Computed values

## ordered Nb0.5Ta0.5VSi2 (space group Pmmm), under 4 GPa
GGA-PBEsol results
DOS within ~0.2 eV of EF: 0.586 states/eV per atom

## CrVS4 (space group P2/m), (001) biaxial strain, ε = +1%
PBE+D3(BJ) results
V/N: 16.3 Å3/atom